formula  case  method  remark  result
titanium-doped tetragonal-phase Hf₀.₅Zr₀.₅O₂ (P42/nmc), doping level 12.5% of cation sites  σ = 0, single SQS configuration, Hf₁₄Zr₁₄Ti₄O₆₄  r2SCAN+rVV10  the tetragonal cell is distorted, and is tetragonal only on average  Born effective charge Z* of Ti (average) 5.27 e; Born effective charge Z* of Hf (average) 5.33 e; Born effective charge Z* of Zr (average) 5.41 e; Born effective charge Z* of O (average) -2.68 e
Ti-doped polar orthorhombic ZrO₂ (Pca2₁) with Ti on 6.25% of cation sites  (001) film, 0% epitaxial strain, one Zr₃₀Ti₂O₆₄ SQS supercell  r2SCAN+rVV10  -  Born effective charge Z* of Ti (average) 5.31 e; Born effective charge Z* of Zr (average) 5.40 e; Born effective charge Z* of O (average) -2.70 e
titanium-doped tetragonal-phase HfO₂ (P42/nmc), doping level 6.25% of cation sites  -1% biaxial strain relative to the polar phase's (111) plane, lowest-energy orientation for this phase, one Hf₃₀Ti₂O₆₄ SQS cell  r2SCAN+rVV10  the tetragonal cell is distorted, and is tetragonal only on average  Born effective charge Z* of Ti (average) 5.06 e; Born effective charge Z* of Hf (average) 5.24 e; Born effective charge Z* of O (average) -2.61 e
titanium-doped ZrO₂, monoclinic P21/c polymorph, 12.5% cation-site doping  0% biaxial strain relative to the polar phase's (001) plane, lowest-energy orientation for this phase, one Zr₂₈Ti₄O₆₄ SQS cell  r2SCAN+rVV10  -  Born effective charge Z* of Ti (average) 5.19 e; Born effective charge Z* of Zr (average) 5.35 e; Born effective charge Z* of O (average) -2.66 e